Simulation summary

rhombohedral Sn4As3 (space group R-3m) by PET-OMat-S (machine-learned potential) → E_f -0.08 eV per atom
tetragonal WGeSi (space group P4mm) by DFT-PBEsol → E_f -0.22 eV per atom
orthorhombic LaLiI4 (space group Pmc21) by PET-MAD-S 1.6 (machine-learned potential) → E_f -1.75 eV per atom
rhombohedral Sn2GaAgO6 (space group R3) by SevenNet-0 (machine-learned potential) → E_f -1.37 eV per atom
orthorhombic ordered Ti0.5Zr0.5 (space group Pmmn) by DFT-PBE (remark: doubtful: it includes the strain energy of another functional's geometry) → E_f 0.09 eV per atom
tetragonal CdPbCl4 (space group P4/mmm) by DFT (LDA) → E_f -1.17 eV per atom
YScGaN3 (space group C2/m) by optB88-vdW (remark: doubtful: it includes the strain energy of another functional's geometry) → E_f -1.55 eV per atom
orthorhombic Sn3CO8 (space group Cmmm) by DFT-PBE (remark: doubtful: it includes the strain energy of another functional's geometry) → E_f -0.85 eV per atom
trigonal Ge2SbAsTe5 (space group P3m1) by SCAN (remark: doubtful: it includes the strain energy of another functional's geometry) → E_f -0.04 eV per atom
BaNaSi4 (space group P2/m) by PET-OMAD-S (machine-learned potential) → E_f -0.20 eV per atom
hexagonal NiCu2S3 (space group P-6m2) by DFT-r2SCAN (remark: doubtful: it includes the strain energy of another functional's geometry) → E_f -0.28 eV per atom
tetragonal MoHfO5 (space group I4mm) by DFT-PBEsol → E_f -2.53 eV per atom
Ta2NbW2C5 (space group C2/m) by DFT-PBEsol → E_f -0.34 eV per atom
hexagonal TlFe2Li (space group P63/mmc) by DFT-PBE (remark: doubtful: it includes the strain energy of another functional's geometry) → E_f 0.50 eV per atom
tetragonal BiFeAsS (space group P4/nmm) by SevenNet-l3i5 (machine-learned potential) → E_f 0.10 eV per atom
SnGeCO (space group R3m) by DFT-PBE (remark: doubtful: it includes the strain energy of another functional's geometry) → E_f 0.10 eV per atom
In2GaAlP4 (space group R3m) by DFT (LDA) → E_f -0.35 eV per atom
trigonal WPbS2Te2 (space group P3m1) by MACE-MPA-0 (machine-learned potential) (remark: doubtful: it includes the strain energy of another functional's geometry) → E_f -0.18 eV per atom
orthorhombic ordered W0.25Mo0.75S2 (space group Pmm2) by PBE+D3(BJ) → E_f -0.99 eV per atom
tetragonal AuCl (aurous chloride) (space group I4/mmm) by DFT (LDA) → E_f 0.01 eV per atom; vs experiment: AuCl (I41/amd): formation enthalpy -35.15 kJ/mol (298.15 K)
triclinic Re2S4Cl5 (space group P1) by rev-vdW-DF2 → E_f -0.50 eV per atom
orthorhombic Pb4S2SeTe (space group Cmmm) by LAK (remark: doubtful: it includes the strain energy of another functional's geometry) → E_f -0.60 eV per atom
monoclinic MoW2GeSi5 (space group Cm) by DFT-PBEsol (remark: doubtful: it includes the strain energy of another functional's geometry) → E_f -0.41 eV per atom
tetragonal InSc2YN4 (space group I4/mmm) by DFT-r2SCAN → E_f -1.49 eV per atom